Calculated properties

Calculations on N substituting for O near the a-HfO2/a-InGaZn4O7 interface (mixed Ga/In/Zn coordination (1/1/2), 6.5 Å inside a-InGaZn4O7 from interface 2) with TASK (remark: one site in one model; a metastable level in HSE06; the glass itself may hold the carrier; the same calculation in HSE06 missed its lab check) yield a Fermi level above the amorphous InGaZn4O7 VBM at which charge states 0 and -1 have equal formation energy of 0.69 eV.
With r2SCAN meta-GGA, we obtain for N substituting for O near the a-Al2O3/a-InGaZn4O7 interface (mixed Ga/In/Zn coordination (1/1/2), 6.4 Å inside a-InGaZn4O7 from interface 1) (remark: one site in one model; a metastable level in HSE06; the glass itself may hold the carrier; the same calculation in HSE06 missed its lab check) a Fermi level above the amorphous InGaZn4O7 VBM at which charge states 0 and -1 have equal formation energy of 0.26 eV.